## BiInO3 in Pna21
HSE06 results
theoretical smallest direct gap: 4.37 eV
theoretical band gap including spin-orbit coupling: 3.83 eV
theoretical density: 8.71 g/cm³
formation energy with respect to competing phases: 44 meV atom⁻¹

## MgHgSi2As4 in I-4
HSE06 results
theoretical smallest direct gap: 1.49 eV

## SrBi2O6 in P-31m
HSEsol results
theoretical smallest direct gap: 3.14 eV
theoretical density: 7.16 g/cm³
formation energy with respect to competing phases: 26 meV atom⁻¹

## Ra$_2$CuO$_2$Cl in R$\bar{3}$m
r2SCAN+U+rVV10 results
theoretical smallest direct gap: 2.89 eV

## Zn$_4$OTe$_3$ in P$\bar{4}$3m
HSE06 results
theoretical smallest direct gap: 0.30 eV
theoretical band gap including spin-orbit coupling: 0.11 eV
theoretical density: 5.78 g/cm³
formation energy with respect to competing phases: 216 meV atom⁻¹

## lead scandium antimonate (Pb$_2$ScSbO$_6$) in C2/c
HSE06 results
theoretical smallest direct gap: 3.88 eV
theoretical band gap including spin-orbit coupling: 3.57 eV

## Tm2O2(CN2) in P-3m1
HSE06 results
remark: 4f levels left out
theoretical smallest direct gap: 5.29 eV
theoretical band gap including spin-orbit coupling: 5.27 eV

## CuHg$_2$AlTe$_4$ in I$\bar{4}$
HSE06 results
theoretical smallest direct gap: 0.96 eV